Compound & Space group & Case & Theory & Remark & Result & measured \\
\hline
O$_9$Te$_4$ & R$\bar{3}$ & aluminum dopant on a tellurium site (6-fold site), 1-in-8 replacement & SOGGA11 & - & cell spin magnetic moment 1 μ_B; largest single-site spin moment (m$_{max}$) 0.164 μ_B & - \\
RbLiBr2 & Immm & (100) surface, 10.7 Å film & r2SCAN+rVV10 & - & calculated minimum direct energy gap 4.628 eV & - \\
Ti2Al5 & C2/m & (100) surface, 11.3 Å film & r2SCAN-L & - & electronic density of states near the Fermi level (within about 0.2 eV) 0.756 states/eV per atom & - \\
ScIn3Ga2Al4N10 & C2 & - & PET-MAD-S 1.6 (machine-learned potential) & - & bulk elastic modulus 176 GPa & - \\
S$_3$Sc$_2$ (010) surface & Fddd & t$_{film}$ = 7.7 Å & HSE06 & - & calculated minimum direct energy gap 2.168 eV & bulk S3Sc2 (Fddd): band gap 2.8 eV \\
HfN$_4$Ti$_2$Zr (110) surface & P4mm & t$_{film}$ = 11.0 Å & r2SCAN & - & specific surface energy 1.42 J/m² & - \\
Ba$_2$LaO$_6$Ru & P$\bar{1}$ & bromine dopant on an oxygen site (site 3 of 3), 1-in-18 replacement & MACE-MPA-0 (machine-learned potential) & not the ground state & ΔE$_{sub}$ 2.69 eV & - \\
EuF$_7$Sn (100) surface & P2$_1$ & t$_{film}$ = 11.8 Å & HSE06 & doubtful: it includes the strain energy of another functional's geometry & specific surface energy 0.72 J/m² & - \\